DFT results

triclinic C₆H₆ClCuNO₃ (space group P-1) / r2SCAN+rVV10 shifted to the HSE06 gap / direct absorption edge (α = 1 μm⁻¹) 3.40 eV / calculated absorption edge offset above Eg 0.14 eV / direct absorption edge (α = 10 μm⁻¹) 4.68 eV / direct absorption coefficient at 589 nm 0.00 per μm / η_max of an ideal 0.5 μm thick solar cell (direct transitions only) 1.7 %
trigonal Rb₂Pb₂Ge₂O₇ (space group P-3m1) / r2SCAN / per-atom electron population of the occupied Rb(4p) states 6.0 / normalized first moment of the occupied Rb 4p projected density of states about the VBM -8.68 eV / per-atom electron population of the occupied Pb(6s) states 1.6 / normalized first moment of the occupied Pb 6s projected density of states about the VBM -5.20 eV / per-atom electron population of the occupied Pb(6p) states 1.2 / normalized first moment of the occupied Pb 6p projected density of states about the VBM -2.04 eV
tetragonal SmRh₂Si₂ (space group I4/mmm) / r2SCAN / per-atom electron population of the occupied Sm(5d) states 2.2 / barycentre of the filled part of the Sm 5d band referenced to the Fermi energy -2.89 eV / per-atom electron population of the occupied Rh(4d) states 8.3 / barycentre of the filled part of the Rh 4d band referenced to the Fermi energy -3.41 eV / per-atom electron population of the occupied Si(3p) states 2.8 / barycentre of the filled part of the Si 3p band referenced to the Fermi energy -3.89 eV
RbSiS3 (space group P-1) / r2SCAN+rVV10 shifted to the HSE06 gap / long-wavelength index of refraction 2.17 / optical dielectric constant 4.70 / RI at 589 nm 2.26 / Δn (long-wavelength limit) 0.378 / birefringence Δn at 589 nm 0.461 / Abbe's number 17
monoclinic Mg₅ZnO₆ (space group C2/m) / GW (G0W0@r2SCAN) / calculated E_gap 6.7 eV
ZnGa (space group P4/mmm) / r2SCAN / mean Zn Bader volume 14.8 Å3 / mean Ga Bader volume 16.9 Å3
rhombohedral Ba₂CuZn₆Al (space group R-3m) / r2SCAN / unscreened Drude plasma frequency ħω_p 3.18 eV / lowest principal unscreened plasma frequency 2.99 eV / ħω of the lowest plasmon 10.60 eV / plasmonic FOM (−Re ε/Im ε) at 633 nm 0.32 / total solar absorptance of an opaque surface 36 % / luminous transmittance of a 10 nm thick film 22 %
Ca2ZrPt4Ga3 (space group P-4m2) / r2SCAN / E_form -1.0 eV/atom
orthorhombic Sr₂IrPtAl₄ (space group Amm2) / r2SCAN / density of states at the Fermi level 0.46 per eV per atom
monoclinic Ca₃HfSi₂O₉ (space group P2₁/c) / r2SCAN / ∂Eg/∂p 35.5 meV/GPa / calculated dE_g/d ln V -4.08 eV / calculated volume deformation potential of the minimum direct band gap -4.43 eV / inverse volume compressibility 115 GPa
tetragonal Hf₄ZrPd (space group P4/mmm) / r2SCAN / volume per atom 21 Å³/atom
rhombohedral SrCu₂Ag (space group R3m) / r2SCAN / density of states at the Fermi level 0.36 per eV per atom
Ca3MgO (space group Pm-3m) / r2SCAN / per-atom electron population of the occupied O(2p) states 5.5 / barycentre of the filled part of the O 2p band referenced to the Fermi energy -4.58 eV
trigonal NaCoIO₆ (space group P312) / r2SCAN / basal-plane hole effective mass 10 mₑ / effective hole mass along the crystallographic c axis 16 mₑ
HfTiCr4 (space group F-43m) / r2SCAN / stiffness coefficient c11 292 GPa / stiffness coefficient c12 164 GPa / stiffness coefficient c44 80.6 GPa
KMnCr2O8 (space group P-1) / r2SCAN+U / maximum integrated spin magnetization within an atomic sphere 3.25 μ_B
monoclinic Ag₂CuMnO₄ (space group P2/m) / HSE06 / calculated smallest direct gap 1.76 eV
tetragonal La₂CuIn₈ (space group P4/mmm) / r2SCAN / E_form -0.4 eV/atom
tetragonal FeNb₂O₆ (space group P4₂/mnm) / r2SCAN+U / magnetic moment 0.0 μB/atom
trigonal La₆RhIr (space group P-31c) / r2SCAN / elastic shear modulus 14.2 GPa / Young's modulus of elasticity 37.6 GPa / Poisson's coefficient ν 0.33 / crystal density 6.61 g cm⁻³ / inverse volume compressibility 36.1 GPa / elastic anisotropy (universal index) 0.11
Li2Nb2SeS3 (space group P3m1) / r2SCAN / volume per atom 16 Å³/atom
TaCrNi (space group Amm2) / r2SCAN / mean Ta Bader volume 15.4 Å3 / mean Cr Bader volume 11.9 Å3 / mean Ni Bader volume 12.9 Å3
orthorhombic Rb₂CoRh₂S₄ (space group Fmmm) / r2SCAN / absolute value of the nuclear quadrupole coupling constant of cobalt 51.7 MHz / maximum cobalt nuclear quadrupole resonance (NQR) frequency 11.0 MHz / EFG Vzz (Rh) -4.58 ×10²¹ V/m² / EFG asymmetry (Rh) 0.75 / EFG Vzz (S) -4.43 ×10²¹ V/m² / EFG asymmetry (S) 0.18
tetragonal V₂CoNi (space group P4/mmm) / r2SCAN / volume per atom 12 Å³/atom